Simulation summary

[GeOF2]2- in aqueous media, three-coordinate pyramidal, singlet by ωB97M-V/SMD//B3LYP-D4 with no outer waters → Wiberg bond order from Ge to F 0.45, Wiberg bond order from Ge to oxo 1.11